Co2AlRh3S8 in No. 212 was studied in hybrid DFT (HSE06), where its calculated band-gap energy equals 1.65 eV. Within HSE06+D3, AlBS3 in No. 36 is found to have a calculated band-gap energy of 1.62 eV. Within DFT (r2SCAN), NbCo in No. 221 is found to have a calculated band-gap energy of 0.00 eV. gadolinium pyrosilicate (Gd2Si2O7) in No. 227 was studied in hybrid DFT (HSE06), where its calculated band-gap energy equals 5.99 eV. Measurements on FeSe2 (Pnnm) find a band gap of 0.9 eV. dzharkenite (iron diselenide) was studied in DFT (r2SCAN), where its calculated band-gap energy equals 0.46 eV. Li14Mg4Cd2ZnSi7Te28 in I-4 was studied in hybrid DFT (HSE06), where its calculated band-gap energy equals 2.48 eV. MoBe2C2 in No. 194 was studied in hybrid DFT (HSE06), where its calculated band-gap energy equals 0.17 eV. Within DD-r2SCANH with spin-orbit coupling, Hg4Ga2Te6IBr in No. 1 is found to have a calculated band-gap energy of 1.55 eV. Within DD-RSH-CAM with spin-orbit coupling, Sr3HgHf2Zr2O12 in No. 148 is found to have a calculated band-gap energy of 4.55 eV. Ag4CdP12 in P21/c was studied in DFT (r2SCAN), where its calculated band-gap energy equals 0.77 eV. Ca3Hf2O7 in Cmc21 was studied in hybrid DFT (HSE06), where its calculated band-gap energy equals 6.16 eV. Within r2SCAN+U, ZrWO4 in No. 12 is found to have a calculated band-gap energy of 1.63 eV.